Compound  Space group  Case  Method  Result
Pt5GeSb  P4/mmm, tetragonal  -  r2SCAN  net spin moment 0.00 Bohr magnetons per atom
D019 WIr3  -  -  r²SCAN+rVV10  net spin moment 0.00 Bohr magnetons per atom
PbCdO3·H2O  Amm2, orthorhombic  -  r2SCAN  bulk modulus 84 GPa
CaHf2Be3(0001) slab  R-3m, rhombohedral  -  r2SCAN  work function φ 2.80 eV
TiNbIr3(001) slab  I4mm, tetragonal  slab: large  the study of adsorption in BEEF-vdW (on RPBE's structures)  BEEF-vdW ensemble uncertainty in the H adsorption energy 0.09 eV
Ba2Sr2Cu2MgScO5TeSeF(001) slab  P4/nmm, tetragonal  -  HSE06, as a correction to r²SCAN+rVV10  HSE06 depth of the valence band maximum below the vacuum level 1.78 eV; HSE06 electron affinity of the most stable surface -0.89 eV
FrLiAl4Sb2Te4  I-4m2, tetragonal  -  G₀W₀@r²SCAN  quasi-particle gap from single-shot GW 2.24 eV
Rb2HgF4  Cmce, orthorhombic  -  DD-r²SCANH with spin-orbit coupling  theoretical band gap Eg 6.42 eV